DFT results

UGeI6 in C2/m, #12 was studied in r2SCAN+rVV10, where its theoretical minimum direct band gap equals 0.94 eV. Within r2SCAN+rVV10, LaYBi in P4/nmm, #129 is found to have a stiffness matrix element C11 of 86.4 GPa, a stiffness matrix element C12 of 45.1 GPa, a stiffness matrix element C13 of 33.4 GPa, a stiffness matrix element C33 of 108 GPa, a stiffness matrix element C44 of 24.3 GPa and a stiffness matrix element C66 of 42.5 GPa. Tl2PbThS4 in P2/m was studied in r2SCAN+rVV10, where its hole effective mass along the b axis equals 0.23 mₑ, its hole effective mass m_h* at 3° to the [101] axis equals 0.30 mₑ and its hole effective mass m_h* at 7° to the [10−1] axis equals 3.0 mₑ. Within r2SCAN meta-GGA, LaMg2Ga6 in P6/mmm, #191 is found to have a mean Bader basin volume V_Bader of La of 23.2 Å3, a mean Bader basin volume V_Bader of Mg of 8.5 Å3 and a mean Bader basin volume V_Bader of Ga of 25.5 Å3. Er3NiAl3Ge2 in P-62m, #189 was studied in r2SCAN meta-GGA, where its N(E_F) equals 0.42 per eV per atom. Within r2SCAN meta-GGA, TaWMo2 in Immm, #71 is found to have a Ta 5d partial density of states at the Fermi level per eV per Ta atom of 0.27, a W 5d partial density of states at the Fermi level per eV per W atom of 0.25 and a Mo 4d partial density of states at the Fermi level per eV per Mo atom of 0.34. C14H8Cl2N2O2 in P21/c, #14 was studied in r2SCAN+rVV10, where its a-axis electron effective mass equals 4.8 mₑ and its conduction-band effective mass along b equals 11 mₑ. MgHfZn4 in P6/mmm, #191 was studied in r2SCAN meta-GGA, where its interband ε_2 averaged over 800–2500 nm equals 13.